Simulation summary

ordered Cs1.875Na0.125TaI6 (space group #8) by r2SCAN+rVV10 => shear modulus 6 GPa, E 15 GPa
Hf36F (space group #164), non-spin-polarized by r2SCAN => ρ_calc 13.19 g cm⁻³, cohesive energy per atom 6.32 eV/atom, D(E_F) 0.612 per eV per atom
ordered Sn0.2Ge0.8O2 (space group #2) by HSE06 => heat of formation -1.7 eV/atom
Cs3AuGe4 (space group #59) by HSE06 => computed minimum direct band gap 1.45 eV
Zr6MnBi2 (space group #189) by r2SCAN => heat of formation -0.3 eV/atom
Cu2Sn(001) surface (space group #129) by r2SCAN => WF 4.6 eV
CsCdP (space group #129), start: r²SCAN by G0W0 from r2SCAN => minimum direct G0W0 band gap (r2SCAN starting point) 1.27 eV, smallest vertical gap minus band gap by single-shot GW on r2SCAN orbitals 0.07 eV
PbNi2V2O8 (space group #110) by r2SCAN+U => largest site-resolved magnetic moment 1.68 Bohr magnetons, J_s 0.00 T, ferromagnetic stabilization energy relative to the lowest competing magnetic order -14 meV per magnetic atom
Li2GeO3 (space group #36), neutral vacant O site (Va_O) by HSE06 => net magnetic moment of the vacancy supercell relative to the pristine supercell 0.00 Bohr magnetons
Ga7Rh8TiF48 (space group #148) by r2SCAN0 => V/N 12 Å^3/atom
LiNiAsO4 (space group #74) by HSE06 => heat of formation -1.6 eV/atom
Ag2CdSiTe4 (space group #82), carriers: holes by HSE06 with spin-orbit coupling where it matters, at 300 K => m*_DOS,h (HSE06) 0.68 m₀